Computed values

r2SCAN+D3(BJ) run on Ag6InSn in P4/mmm, neutral missing Ag atom (V_Ag) (site 1 of 2), 32-atom supercell finished: electronic density of states near the Fermi level (within about 0.4 eV) = 0.327 states/eV per atom
PET-OMat-S (machine-learned potential) run on Cd2Hg5Te7 in R3m finished: stiffness matrix element C44 = 12.91 GPa, ν (Hill average) = 0.308
HSE06@PBE run on GaAlN2 in Cm, neutral Ga-on-Al antisite (site 1 of 3), 24-atom cell (remark: doubtful) finished: theoretical largest energy gap near the Fermi level = 4.180 eV
PBEsol run on CaCo2As2 in I4/mmm finished: volume per atom = 16 Å3/atom